Simulation summary

- cubic boron arsenide (F4̄3m, No. 216), Si_As-Hᵢ associate, q = 0, point group Cs: RPBE at r2SCAN's lattice H–B bond length at the defect (64-site supercell, single k-point) 1.220 Å, Si–H bond length at the defect (64-site supercell, single k-point) 1.596 Å